Calculated properties

With DFT (PBEsol), we obtain for tetragonal Pt2CuGa intermetallic (P4/mmm) an in-plane ρλ product of 24.59 10⁻¹⁶ Ω m² and a c-axis resistivity–mean free path product of 17.21 10⁻¹⁶ Ω m².

With DFT (r2SCAN), we obtain for rocksalt zirconium(III) nitride (+3% uniaxial strain along [111], other dimensions held) an in-plane ρλ product of 7.087 10⁻¹⁶ Ω m², a c-axis resistivity–mean free path product of 6.994 10⁻¹⁶ Ω m², an E(ε) − E(0) of 14.22 meV/atom and a longitudinal stress in uniaxial tension (+) or compression (−) of 12.31 GPa.

With DFT (PBEsol), we obtain for trigonal Rh2CuAl3 intermetallic (P3m1) an in-plane ρλ product of 9.269 10⁻¹⁶ Ω m², a Poisson's ratio (Hill) of 0.282, a polycrystalline longitudinal sound velocity of 6.008 km s⁻¹, a transverse elastic wave velocity in the polycrystal of 3.311 km s⁻¹ and a Debye characteristic temperature from elastic data of 456.7 K.

Calculations on tetragonal titanium ruthenium silicide (TiRuSi) (I4mm) with DFT (r2SCAN) yield an in-plane ρλ product of 17.43 10⁻¹⁶ Ω m² and a c-axis resistivity–mean free path product of 14.59 10⁻¹⁶ Ω m².

Calculations on wolfram (W) (+0.5% uniaxial strain along [111]) with TM yield an in-plane ρλ product of 8.894 10⁻¹⁶ Ω m², a c-axis resistivity–mean free path product of 9.043 10⁻¹⁶ Ω m², an E(ε) − E(0) of 0.352 meV/atom and a longitudinal stress in uniaxial tension (+) or compression (−) of 1.728 GPa.

With DFT (PBEsol), we obtain for tetragonal niobium titanium carbide (NbTiC2) (P4/mmm) (on the lattice of ZrTiC2) an in-plane ρλ product of 10.21 10⁻¹⁶ Ω m² and a c-axis resistivity–mean free path product of 9.873 10⁻¹⁶ Ω m².

With DFT (PBEsol), we obtain for hexagonal lanthanum zinc germanide (LaZnGe) (P6/mmm) an in-plane ρλ product of 16.67 10⁻¹⁶ Ω m², a c-axis resistivity–mean free path product of 17.64 10⁻¹⁶ Ω m², a Poisson's ratio (Hill) of 0.288, a polycrystalline longitudinal sound velocity of 4.050 km s⁻¹, a transverse elastic wave velocity in the polycrystal of 2.211 km s⁻¹ and a Debye characteristic temperature from elastic data of 260.7 K.

With DFT (PBEsol), we obtain for hexagonal NbAuAl intermetallic (P-6m2) an in-plane ρλ product of 14.49 10⁻¹⁶ Ω m² and a c-axis resistivity–mean free path product of 18.65 10⁻¹⁶ Ω m².

Calculations on tetragonal MgHfPd2 intermetallic (P4/mmm) with DFT (r2SCAN) yield an in-plane ρλ product of 10.24 10⁻¹⁶ Ω m² and a c-axis resistivity–mean free path product of 7.870 10⁻¹⁶ Ω m².

Calculations on D022 MoNi3 (I4/mmm) with DFT (PBEsol) yield an in-plane ρλ product of 6.476 10⁻¹⁶ Ω m², a c-axis resistivity–mean free path product of 25.78 10⁻¹⁶ Ω m², a Poisson's ratio (Hill) of 0.319, a polycrystalline longitudinal sound velocity of 6.394 km s⁻¹, a transverse elastic wave velocity in the polycrystal of 3.300 km s⁻¹ and a Debye characteristic temperature from elastic data of 488.1 K.

Calculations on tetragonal WNi2Al3 intermetallic (P4/mmm) with DFT (PBEsol) yield an in-plane ρλ product of 13.66 10⁻¹⁶ Ω m², a c-axis resistivity–mean free path product of 15.14 10⁻¹⁶ Ω m², a Poisson's ratio (Hill) of 0.300, a polycrystalline longitudinal sound velocity of 6.050 km s⁻¹, a transverse elastic wave velocity in the polycrystal of 3.233 km s⁻¹ and a Debye characteristic temperature from elastic data of 459.3 K.

Calculations on tetragonal YPt2Li intermetallic (I4/mmm) with DFT (r2SCAN) yield an in-plane ρλ product of 11.51 10⁻¹⁶ Ω m² and a c-axis resistivity–mean free path product of 16.29 10⁻¹⁶ Ω m².